DFT results

Ca4Cu in P-1
functional: LDA
density of states within about 0.4 eV of the Fermi level: 1.024 states/eV per atom

A15 V3Pd, In atom occupying a vanadium lattice site, site fraction 1/24
functional: BEEF-vdW
density of states within about 0.4 eV of the Fermi level: 1.271 states/eV per atom

MgScCo4B4 in P4/mmm, Ag atom occupying a Mg lattice site, site fraction 1/4
functional: HSE06
density of states within about 0.4 eV of the Fermi level: 0.184 states/eV per atom

TiNbW4N6 in Pmm2, neutral W vacancy (site 1 of 2), 48-atom cell
functional: r²SCAN+SOC
density of states within about 0.4 eV of the Fermi level: 0.289 states/eV per atom

Pd3Ag4 in Immm
functional: WC
density of states within about 0.4 eV of the Fermi level: 0.450 states/eV per atom

YMn2Ga2C in P4/mmm
functional: r²SCAN+rVV10
density of states within about 0.4 eV of the Fermi level: 0.389 states/eV per atom
spin polarisation near the Fermi level: 26.54 %
largest spin moment on one atom: 2.822 μB

Ni2Ge in P63/mmc, Cr atom occupying a Ge lattice site, doped with 25% chromium
functional: r2SCAN
density of states within about 0.4 eV of the Fermi level: 0.674 states/eV per atom
spin polarisation near the Fermi level: 4.35 %
net spin moment of the cell: 4.049 μB
largest spin moment on one atom: 2.799 μB

CaNi3Cu2 in P6/mmm, Co atom occupying a Ni lattice site, site fraction 1/18
functional: PBEsol
density of states within about 0.4 eV of the Fermi level: 0.960 states/eV per atom
spin polarisation near the Fermi level: -12.00 %
largest spin moment on one atom: 1.352 μB

CoPt2 in P-62m
functional: r2SCAN
density of states within about 0.4 eV of the Fermi level: 0.830 states/eV per atom
spin polarisation near the Fermi level: -61.58 %
largest spin moment on one atom: 2.312 μB

La5SnGe2 in Fmmm, neutral O interstitial defect, 32 atoms per supercell
functional: HISS
density of states within about 0.4 eV of the Fermi level: 0.721 states/eV per atom

ScNi9Ge2 in P4/mmm, Sn atom occupying a Ge lattice site, site fraction 1/8
functional: optPBE-vdW
density of states within about 0.4 eV of the Fermi level: 0.795 states/eV per atom

SrRuIrSi2 in I-4m2, Pt atom occupying a Ru lattice site, site fraction 1/5
functional: PBEsol
density of states within about 0.4 eV of the Fermi level: 0.362 states/eV per atom

ZrTi4N2 in R-3m, neutral missing Zr atom, 28 atoms per supercell
functional: MS-B86bl
density of states within about 0.4 eV of the Fermi level: 0.798 states/eV per atom

CoPt7 in Fm-3m, Mn atom occupying a Co lattice site, site fraction 1/4
functional: r2SCAN
remark: doubtful
density of states within about 0.4 eV of the Fermi level: 0.956 states/eV per atom
spin polarisation near the Fermi level: -11.73 %
net spin moment of the cell: 18.33 μB

YCo3Ga2 in P6/mmm, neutral missing Y atom (18-fold site), 36 atoms per supercell
functional: PBEsol
density of states within about 0.4 eV of the Fermi level: 1.111 states/eV per atom
spin polarisation near the Fermi level: -28.84 %
largest spin moment on one atom: 0.740 μB

CdO in Fm-3m, Pb atom occupying a Cd lattice site, site fraction 1/16
functional: r2SCAN
density of states within about 0.4 eV of the Fermi level: 0.021 states/eV per atom

W, Na at a substitutional site, site fraction 1/32
functional: HSE06
density of states within about 0.4 eV of the Fermi level: 0.323 states/eV per atom

Ta2NiAl3 in P63/mmc
functional: LDA
density of states within about 0.4 eV of the Fermi level: 0.460 states/eV per atom

Hf3Si2 in P4/mbm
functional: LDA
density of states within about 0.4 eV of the Fermi level: 0.672 states/eV per atom

La2Ru2Al in Immm, neutral Ru vacancy, 35-atom cell
functional: PBEsol
density of states within about 0.4 eV of the Fermi level: 0.741 states/eV per atom

Pt2CuAl in P4/mmm
functional: rev-vdW-DF2
density of states within about 0.4 eV of the Fermi level: 0.216 states/eV per atom

ScCrO4 in I41/amd, W substituting for Cr, 1 in 6
functional: PBEsol+U
density of states within about 0.4 eV of the Fermi level: 0.126 states/eV per atom
spin polarisation near the Fermi level: 100 %
net spin moment of the cell: 6 μB
largest spin moment on one atom: 1.577 μB

La4IrPdTe2 in P2/m
functional: PBEsol
density of states within about 0.4 eV of the Fermi level: 0.609 states/eV per atom

CaPuO4 in R-3m, neutral missing O atom (10-fold site), 24 atoms per supercell
functional: OFR2
remark: doubtful
density of states within about 0.4 eV of the Fermi level: 0.458 states/eV per atom
spin polarisation near the Fermi level: 99.99 %

Au4Ag2Li3 in C2/m
functional: HSE06
density of states within about 0.4 eV of the Fermi level: 0.219 states/eV per atom

SrZn2GaPb in Fmm2
functional: r2SCAN
density of states within about 0.4 eV of the Fermi level: 0.250 states/eV per atom

Pt3Se4 in I41/amd, Sb atom occupying a Pt lattice site (6-fold site), site fraction 1/12
functional: HISS
density of states within about 0.4 eV of the Fermi level: 0.258 states/eV per atom

Ru6Al5P in Immm, neutral missing Al atom (site 1 of 3), 24 atoms per supercell
functional: optPBE-vdW
density of states within about 0.4 eV of the Fermi level: 0.732 states/eV per atom

Ti17AlS18 in R3m
functional: GFN1-xTB (tight binding)
density of states within about 0.4 eV of the Fermi level: 2.406 states/eV per atom

Fe5Ge3 in P63/mcm, Co atom occupying a Fe lattice site (8-fold site), site fraction 1/20
functional: r²SCAN+rVV10
density of states within about 0.4 eV of the Fermi level: 0.692 states/eV per atom
spin polarisation near the Fermi level: -55.39 %
largest spin moment on one atom: 2.826 μB

BaAu11Zn in P-1
functional: HSE03
density of states within about 0.4 eV of the Fermi level: 0.249 states/eV per atom

D022 TiAl3, vanadium atom occupying a Ti lattice site, site fraction 1/9
functional: HISS
density of states within about 0.4 eV of the Fermi level: 0.309 states/eV per atom